Crystal & Symmetry & System & Method & Result \\
\hline
monoclinic Ba2MgInSiGe & Cm, no. 8 & - & DFT-r2SCAN & N(E) within ~0.4 eV of EF 0.418 states/eV per atom; mixing energy relative to Ba2MgInGe2 and Ba2MgInSi2 in the Pmm2 structure 0.047 meV per atom \\
orthorhombic ZrTi4N5 (zirconium titanium nitride) & Immm, no. 71 & substitutional O impurity at the N site (site 1 of 3), O doping level: 20% & DFT-r2SCAN & N(E) within ~0.4 eV of EF 0.477 states/eV per atom \\
trigonal Ta2NbN3 (tantalum niobium nitride) & P3, no. 143 & substitutional Sb impurity at the Ta site (site 4 of 4), Sb doping level: 25% & DFT-PBE & N(E) within ~0.4 eV of EF 0.297 states/eV per atom \\
tetragonal intermetallic BaAl4 & I4/mmm, no. 139 & substitutional Si impurity at the Al site (4-fold site), Si doping level: 5% & DFT-PBE & N(E) within ~0.4 eV of EF 0.296 states/eV per atom \\
eta2-AlCu & - & substitutional Ga impurity at the Al site (next to 3 Al and 8 Cu), Ga doping level: 20% & PBE+D3(BJ) & N(E) within ~0.4 eV of EF 0.209 states/eV per atom \\
Al3Co & Pm-3m & - & DFT-PBEsol & N(E) within ~0.4 eV of EF 0.400 states/eV per atom; G_Hill 67.79 GPa; Hill Young's modulus EH 174.2 GPa; highest Γ-point phonon frequency of the simulation cell 408.6 cm⁻¹; Drude ħω_p (rms average over x, y and z) 5.491 eV; orientationally averaged ρλ figure of merit 11.32 10⁻¹⁶ Ω m² \\
orthorhombic HfTi2TaNb2N6 & Pmm2, no. 25 & - & DFT-PBE & N(E) within ~0.4 eV of EF 0.413 states/eV per atom; mixing energy relative to HfTi2Nb3N6 and HfTi2Ta3N6 in the Pmm2 structure 4.474 meV per atom \\
monoclinic intermetallic Ag3In & C2/m, no. 12 & substitutional Pb impurity at the In site, Pb doping level: 25% & DFT-r2SCAN & N(E) within ~0.4 eV of EF 0.278 states/eV per atom \\
cubic Fe4AlGeO8 & F-43m, no. 216 & - & DFT-r2SCAN & N(E) within ~0.4 eV of EF 0.395 states/eV per atom; spin polarization around the Fermi energy -99.99 %; highest spin moment of any atom 3.785 μ_B \\
trigonal Hf2CN & P-3m1, no. 164 & neutral N on the C site, 36-atom simulation cell & DFT-r2SCAN & N(E) within ~0.4 eV of EF 0.263 states/eV per atom \\
monoclinic NiPd3SiGe3 & Pm, no. 6 & - & DFT-PBEsol & N(E) within ~0.4 eV of EF 0.294 states/eV per atom; mixing energy relative to Pd4SiGe3 and Ni4SiGe3 in the P21/m structure 16.86 meV per atom \\
rhombohedral AgAlTe2 (silver aluminum telluride) & R-3m, no. 166 & neutral Ag on the Al site, 52-atom simulation cell & DFT (LDA) & N(E) within ~0.4 eV of EF 0.390 states/eV per atom \\
GaAlNAs & Pmm2 & - & PBE+D3(BJ) & N(E) within ~0.4 eV of EF 0.147 states/eV per atom \\
orthorhombic TiGeSi & F222, no. 22 & neutral vacant Ti site (next to 6 Ge and 4 Si), 36-atom simulation cell & AM05 & N(E) within ~0.4 eV of EF 0.429 states/eV per atom \\
TaWSSe3 & P3m1 & neutral Cu interstitial, 24-atom cell & PBE+D3(BJ) & N(E) within ~0.4 eV of EF 0.279 states/eV per atom \\
hexagonal TiWN2 (titanium tungsten nitride) & P-6m2, no. 187 & - & DFT-PBEsol & N(E) within ~0.4 eV of EF 0.239 states/eV per atom \\